Calculated properties

[DFT-PBEsol] Ge2 Hf2 Pd1 (P4/mbm): DOS within ~0.4 eV of EF = 0.397 states/eV per atom
[hybrid DFT (HSE06)] Ca2Y3S6 (C2/m), neutral Ca-on-Y antisite (site 1 of 2), 33-atom cell: DOS within ~0.4 eV of EF = 0.177 states/eV per atom
[MS0] Cu4 Ga6 Y1 (P-6m2), Al incorporated on the Ga sublattice (12-fold site), substituted fraction x = 1/18: DOS within ~0.4 eV of EF = 0.306 states/eV per atom
[DFT (r2SCAN)] Ti4GeN3 (P63/mmc): DOS within ~0.4 eV of EF = 0.455 states/eV per atom
[MS2] Au2 Fe1 Zn1 (Fm-3m): DOS within ~0.4 eV of EF = 0.550 states/eV per atom, degree of spin polarisation around EF = -49.44 %, largest on-site spin moment = 2.869 μ_B
[DFT (r2SCAN)] Cu1 Mo4 Nb5 (P4/mmm), neutral Cu-on-Mo antisite (8-fold site), calculated in a cell of 40 atoms: DOS within ~0.4 eV of EF = 0.776 states/eV per atom
[DFT-PBEsol] Se4 Te2 Zr3, S incorporated on the Te sublattice in a sheet, 10% S doping: DOS within ~0.4 eV of EF = 0.216 states/eV per atom
[DFT-PBEsol] Pd1 Pt14 W1 (P4/mmm), neutral Pd-on-Pt antisite (site 3 of 5), calculated in a cell of 32 atoms: DOS within ~0.4 eV of EF = 1.209 states/eV per atom
[vdW-DF-C09] Ti3Sn (Pm-3m), Na substituting for Sn, 1 in 8: DOS within ~0.4 eV of EF = 1.409 states/eV per atom
[hybrid DFT (HSE06)] LiTl2TiCl6 (R-3), neutral Li vacancy, 40-atom cell (remark: doubtful): DOS within ~0.4 eV of EF = 0.095 states/eV per atom
[hybrid DFT (HSE06)] Ag3 Cu1 Sc2 (P4mm): DOS within ~0.4 eV of EF = 0.299 states/eV per atom
[HSEsol] Ag5 Sc1 (P4/mmm), Au incorporated on the Ag sublattice (next to 10 Ag), substituted fraction x = 1/20: DOS within ~0.4 eV of EF = 0.339 states/eV per atom
[DFT (r2SCAN)] Al3 Nb2 Ru6 Ti1 (Immm): DOS within ~0.4 eV of EF = 0.478 states/eV per atom
[r2SCAN+rVV10] Co6 Cu5 Ni1 (Pm), Mn incorporated on the Co sublattice (site 3 of 6), substituted fraction x = 1/12: DOS within ~0.4 eV of EF = 0.683 states/eV per atom, degree of spin polarisation around EF = -56.78 %, total spin magnetic moment of the cell = 25.3 μ_B, largest on-site spin moment = 3.549 μ_B
[DFT (r2SCAN)] Cu1 Rb1 S3 U1 (Cmcm), Pb incorporated on the Cu sublattice, substituted fraction x = 1/6: DOS within ~0.4 eV of EF = 0.257 states/eV per atom, degree of spin polarisation around EF = 99.59 %, total spin magnetic moment of the cell = 13 μ_B, largest on-site spin moment = 2.079 μ_B
[DFT (r2SCAN)] Cr3 Se4 (P-1), Ti incorporated on the Cr sublattice (site 1 of 2), substituted fraction x = 1/12: DOS within ~0.4 eV of EF = 0.359 states/eV per atom, degree of spin polarisation around EF = -10.98 %, total spin magnetic moment of the cell = 2.187 μ_B, largest on-site spin moment = 3.366 μ_B
[DFT (r2SCAN)] Ag1 Al4 Cu2 (R-3m), Hg incorporated on the Al sublattice (next to 12 Al), substituted fraction x = 1/16: DOS within ~0.4 eV of EF = 0.260 states/eV per atom
[r2SCAN+D3(BJ)] In3 Pd2 (P-3m1), Nb incorporated on the Pd sublattice, 16.7% Nb doping: DOS within ~0.4 eV of EF = 0.422 states/eV per atom
[DFT (r2SCAN)] Ni31Si12 (P321), neutral Ni vacancy (site 8 of 8), 43-atom cell: DOS within ~0.4 eV of EF = 0.668 states/eV per atom
[DFT (r2SCAN)] MnPt3Sb8 (R-3), neutral Sb vacancy (next to 3 Pt and 1 Sb), 24-atom cell (remark: not the ground state): DOS within ~0.4 eV of EF = 0.275 states/eV per atom, degree of spin polarisation around EF = 7.57 %, total spin magnetic moment of the cell = 6.917 μ_B, largest on-site spin moment = 3.637 μ_B
[r2SCAN+SOC] B4 Mo2 Nb1 V1 (Amm2), Al incorporated on the B sublattice (site 1 of 3), substituted fraction x = 1/12: DOS within ~0.4 eV of EF = 0.415 states/eV per atom
[BEEF-vdW] C14 NbCo2 (P6_3/mmc): DOS within ~0.4 eV of EF = 1.588 states/eV per atom, degree of spin polarisation around EF = -12.83 %, largest on-site spin moment = 1.130 μ_B
[DFT-PBEsol] Mn7 Zr6 (R-3m): DOS within ~0.4 eV of EF = 1.238 states/eV per atom, Voigt–Reuss–Hill shear modulus = 28.97 GPa, aggregate Young's modulus Y (VRH) = 82.33 GPa, c11 = 218.3 GPa, c12 = 186.5 GPa, c13 = 126.1 GPa
[HISS] β-Nb2C, La incorporated on the Nb sublattice, 16.7% La doping: DOS within ~0.4 eV of EF = 0.399 states/eV per atom
[DFT (LDA)] Y6P3TeSe2 (P-1), S substituting for Se, 1 in 6: DOS within ~0.4 eV of EF = 0.329 states/eV per atom
[DFT-PBEsol] Nb1 V1 W1 (Imma), neutral W-site vacancy, calculated in a cell of 36 atoms: DOS within ~0.4 eV of EF = 0.782 states/eV per atom
[r2SCAN+rVV10] B1 Ir6 Sc1 Y1 (F-43m): DOS within ~0.4 eV of EF = 0.456 states/eV per atom
[SOGGA] Ag1 Al4 Pt3 Sr2 (P-4m2): DOS within ~0.4 eV of EF = 0.546 states/eV per atom
[DFT-PBEsol] Ir1 Zr3 (C2): DOS within ~0.4 eV of EF = 1.125 states/eV per atom
[DFT (r2SCAN)] P2 Ru3 (P-3m1), neutral Ru-on-P antisite, calculated in a cell of 30 atoms: DOS within ~0.4 eV of EF = 0.544 states/eV per atom
[DFT-PBEsol] Ba1 Cd2 Ge1 Li2 Si1 (C2/m): DOS within ~0.4 eV of EF = 0.264 states/eV per atom, Li2BaCd2Ge2–Li2BaCd2Si2 mixing energy (R-3m endmembers as reference) = 0.441 meV atom⁻¹
[DFT-PBEsol] Co2 Cu3 Ti3 (P-62m), Pd incorporated on the Cu sublattice, substituted fraction x = 1/9: DOS within ~0.4 eV of EF = 0.702 states/eV per atom